First-principles data

We ran r2SCAN+rVV10 on face-centered cubic elemental ruthenium and found that its compression modulus is 343 GPa. In the lab, Ru (P63/mmc) shows a bulk modulus of 320 GPa.